Calculated properties

[PBEsol] BaCa2MgSe4 (space group Cmcm, orthorhombic), Br_Se defect (next to 4 Ca), 1-in-16 replacement: substitutional energy = 0.29 eV
[HISS] In3Al2As4Sb(010) surface (space group Imm2, orthorhombic), 8.5 Å thick: E_vac − E_VBM = 5.30 eV
[HSEsol] Pd8SbP2(100) surface (space group C2/m, monoclinic), 10.6 Å thick: computed electronic band gap = 0.00 eV
[PBEsol] RhPd7 (space group Fm-3m, cubic): electronic density of states near the Fermi level (within about 0.4 eV) = 1.693 states/eV per atom
[r2SCAN] LiNi2P2 (space group I4/mmm, tetragonal): electronic density of states near the Fermi level (within about 0.4 eV) = 0.492 states/eV per atom
[r2SCAN] NbMoWCrN2 (space group P4mm): average volume per atom = 12.0 Å³/atom
[r2SCAN] CoAgCu6 (space group P4/mmm, tetragonal), neutral Co_Cu defect (next to 4 Co and 8 Cu), supercell size: 32 atoms: average outward breathing displacement of the defect's nearest neighbours = -0.005 Å, maximum change in position of a host atom = 0.043 Å
[BEEF-vdW] Zr2TaRh (space group P4/mmm), W substituting for Ta, 1 in 8 (remark: doubtful: it includes the strain energy of another functional's geometry): substitutional energy = 0.08 eV
[HSE06] FeRh4(101) surface (space group I4/mmm, tetragonal), 7.9 Å thick (remark: not the ground state): electronic density of states near the Fermi level (within about 0.2 eV) = 0.598 states/eV per atom, spin polarisation in the vicinity of the Fermi level = -9.28 %, maximum local spin moment = 3.663 μB
[r2SCAN] Mg2Zn3Ga4 (space group Fmmm, orthorhombic), Cd_Ga defect, 1-in-16 replacement: electronic density of states near the Fermi level (within about 0.4 eV) = 0.307 states/eV per atom
[WC] aluminum antimonide (AlSb) (space group Cm, monoclinic), (010)-oriented surface, 6.4 Å thick (remark: doubtful): electronic density of states near the Fermi level (within about 0.2 eV) = 0.250 states/eV per atom
[MVS] beta-As2Te3 (space group R-3m), sheet, 1 layer: conduction-band effective mass = 0.14 m_0